First-principles data

A (112̄0) slab of InGaAlAs₃ (indium gallium aluminum arsenide) (No. 156) (8.3 Å film) was studied in DFT-HSE06, where its electron affinity equals 3.69 eV.
The (110) surface of zinc-blende CdTe (F-43m) (9.2 Å film) was studied in PET-OMat-S (machine-learned potential), where its surface energy equals 0.19 J/m2.